Calculated properties

* Ga2Ru3Nb (#123): r2SCAN interband ε2 at 3 eV 25, interband ε2 at 5 eV 14
* Ni3Zn4 (P63/m): r2SCAN interband ε2 at 0.5 eV 70, interband ε2 at 0.75 eV 52, interband ε2 at 1 eV 35, interband ε2 at 1.25 eV 31, interband ε2 at 1.5 eV 24, interband ε2 at 2 eV 14
* Ag3F (#25): r2SCAN interband ε2 at 0.5 eV 0.00, interband ε2 at 0.75 eV 0.02, interband ε2 at 1 eV 0.56, interband ε2 at 1.25 eV 1.2, interband ε2 at 1.5 eV 1.2, interband ε2 at 2 eV 5.4
* AlCr8Nb3 (#160): r2SCAN interband ε2 at 0.5 eV 67, interband ε2 at 0.75 eV 51, interband ε2 at 1 eV 42, interband ε2 at 1.25 eV 38, interband ε2 at 1.5 eV 40, interband ε2 at 2 eV 44
* YNiPb (Pnma): r2SCAN interband ε2 at 3 eV 13, interband ε2 at 5 eV 9.0
* TaAu2Zn (P4/mmm): r2SCAN interband ε2 at 3 eV 12, interband ε2 at 5 eV 11
* CaNi6Ge4 (P-6m2): r2SCAN interband ε2 at 0.5 eV 72, interband ε2 at 0.75 eV 61, interband ε2 at 1 eV 31, interband ε2 at 1.25 eV 22, interband ε2 at 1.5 eV 21, interband ε2 at 2 eV 20
* Pt3FeSc4 (#123): r2SCAN interband ε2 at 3 eV 5.8, interband ε2 at 5 eV 15
* AlGa8 (#139): r2SCAN interband ε2 at 3 eV 3.9, interband ε2 at 5 eV 1.2
* ZrHfSc3 (#12): r2SCAN interband ε2 at 3 eV 13, interband ε2 at 5 eV 5.8
* In3AuLa (#107): r2SCAN interband ε2 at 0.5 eV 39, interband ε2 at 0.75 eV 59, interband ε2 at 1 eV 37, interband ε2 at 1.25 eV 31, interband ε2 at 1.5 eV 30, interband ε2 at 2 eV 24
* Rh2MgSc3 (#123): r2SCAN interband ε2 at 0.5 eV 84, interband ε2 at 0.75 eV 44, interband ε2 at 1 eV 25, interband ε2 at 1.25 eV 19, interband ε2 at 1.5 eV 17, interband ε2 at 2 eV 12
* Ga3La5Ca (#193): r2SCAN interband ε2 at 0.5 eV 57, interband ε2 at 0.75 eV 44, interband ε2 at 1 eV 37, interband ε2 at 1.25 eV 34, interband ε2 at 1.5 eV 33, interband ε2 at 2 eV 25
* InLa2CaO (#123): r²SCAN+rVV10 interband ε2 at 3 eV 8.0, interband ε2 at 5 eV 7.6
* Bi3La10Te3 (#189): r²SCAN+rVV10 interband ε2 at 3 eV 9.8, interband ε2 at 5 eV 9.9
* Ag3MgBa (#194): r2SCAN interband ε2 at 0.5 eV 36, interband ε2 at 0.75 eV 46, interband ε2 at 1 eV 27, interband ε2 at 1.25 eV 21, interband ε2 at 1.5 eV 20, interband ε2 at 2 eV 13